V_O–2H complex near the a-Al2O3/monolayer MoS2 interface, 1.5 Å deep in a-Al2O3, measured from interface 1; r²SCAN+rVV10 (remark: one site in one model; one charge is only metastable; includes a wider rearrangement of the stack; the defect moves or rebonds away from this site; the same calculation in HSE06 missed its lab check); trap level E_t(+2/0) measured from E_V of the MoS2 monolayer 1.75 eV